Computed values

With r2SCAN, we obtain for Sr2Mn2OSe2F2 (I4/mmm) a crystallographic density D$_x$ of 5.10 g/cm3, an energy above the convex hull of competing phases of -9 meV atom⁻¹ and a crystal binding energy relative to isolated atoms of 4.77 eV/atom. Calculations on Pd$_2$RhTh (P4$_2$/mmc, #131) with r2SCAN yield a computed band gap E$_g$ of 0.00 eV. With r2SCAN+rVV10, we obtain for Ba3ReN4I (P21/m) a net magnetization of 0.00 μB per atom. Calculations on RbSCN (Pbcm, #57) with r2SCAN+rVV10 yield a ΔE$_f$ of -0.55 eV/atom. In the lab, it shows a formation enthalpy of -54 kcal/mol, or -0.585 eV/atom (thiocyanate).